| compound | symmetry | system | method | remark | result |
|---|---|---|---|---|---|
| tetragonal In4AgTa5 | P4/mmm | at 4 GPa | r2SCAN | doubtful | reflectance at 589 nm 54.11 %; refractive index at 589 nm 2.432; extinction coefficient at 589 nm 3.070 |
| CaFeBi2O6 | R3 | - | r2SCAN | - | reflectance at 589 nm 21.56 %; refractive index at 589 nm 2.654; extinction coefficient at 589 nm 0.428; refractive index at 193 nm 1.881; extinction coefficient at 193 nm 1.959 |
| orthorhombic ruthenium monophosphide (RuP) | Pnma | at 12 GPa | r2SCAN | - | reflectance at 589 nm 45.40 %; refractive index at 589 nm 4.106; extinction coefficient at 589 nm 2.002; refractive index at 193 nm 2.754; extinction coefficient at 193 nm 2.458 |
| trigonal Hg5MgSeTe5 | P3m1 | - | r2SCAN | - | reflectance at 589 nm 37.50 %; refractive index at 589 nm 3.522; extinction coefficient at 589 nm 1.446; refractive index at 193 nm 1.707; extinction coefficient at 193 nm 2.121 |
| Ca3Ga2O6 | I4/mmm | -1% uniaxial strain along [100] | GW (G0W0 from PBE) | - | reflectance at 589 nm 9.421 %; refractive index at 589 nm 1.886; extinction coefficient at 589 nm 0.000; refractive index at 193 nm 2.185; extinction coefficient at 193 nm 0.236 |
| tetragonal PbCu2As2 | I-42d | - | r2SCAN | - | reflectance at 589 nm 48.89 %; refractive index at 589 nm 2.426; extinction coefficient at 589 nm 2.692; refractive index at 193 nm 1.224; extinction coefficient at 193 nm 2.090 |
| VPtS3Se | Pm | - | r²SCAN+rVV10 | doubtful: the cells may differ in a second way, such as a distortion that only some of them made, so their differences needn't come from the stated change | reflectance at 589 nm 41.64 %; refractive index at 589 nm 3.891; extinction coefficient at 589 nm 1.658 |
| tetragonal In5NiMn4 | P4/mmm | - | r2SCAN | - | reflectance at 589 nm 55.62 %; refractive index at 589 nm 2.469; extinction coefficient at 589 nm 3.197; refractive index at 193 nm 1.042; extinction coefficient at 193 nm 2.352 |
| tetragonal ZnSc2 | I4/mmm | - | LDA | - | reflectance at 589 nm 52.79 %; refractive index at 589 nm 2.481; extinction coefficient at 589 nm 2.983; refractive index at 193 nm 0.939; extinction coefficient at 193 nm 2.498 |
| MgTe | Fm-3m | - | HSE06+BSE | - | reflectance at 589 nm 29.92 %; refractive index at 589 nm 3.415 |
| ScAl2Ga6 | P6/mmm | - | r2SCAN | - | reflectance at 589 nm 82.65 %; extinction coefficient at 589 nm 6.483; refractive index at 193 nm 0.271; extinction coefficient at 193 nm 2.337 |
| cubic SnNiRe | P-43m | at 20 GPa | PBEsol | - | reflectance at 589 nm 55.80 %; refractive index at 589 nm 3.679; extinction coefficient at 589 nm 3.376; refractive index at 193 nm 1.668; extinction coefficient at 193 nm 2.545 |
| orthorhombic GaHfB4 | Immm | on the lattice of AlGaB4 | PBEsol | - | reflectance at 589 nm 49.27 %; refractive index at 589 nm 3.095; extinction coefficient at 589 nm 2.763; refractive index at 193 nm 1.846; extinction coefficient at 193 nm 2.373 |
| monoclinic Pt3PdZr4Ge4 | Pm | - | r2SCAN | - | reflectance at 589 nm 51.13 %; refractive index at 589 nm 3.749; extinction coefficient at 589 nm 2.852; refractive index at 193 nm 1.959; extinction coefficient at 193 nm 2.157 |
| AlB2-type NbB2 | P6/mmm | - | PBEsol | - | reflectance at 589 nm 69.06 %; refractive index at 589 nm 2.024; extinction coefficient at 589 nm 4.126; refractive index at 193 nm 2.457; extinction coefficient at 193 nm 2.046 |
| MnCrIr2 | P2/m | - | r2SCAN | - | reflectance at 589 nm 67.69 %; refractive index at 589 nm 5.690; extinction coefficient at 589 nm 5.069; refractive index at 193 nm 0.986; extinction coefficient at 193 nm 2.727 |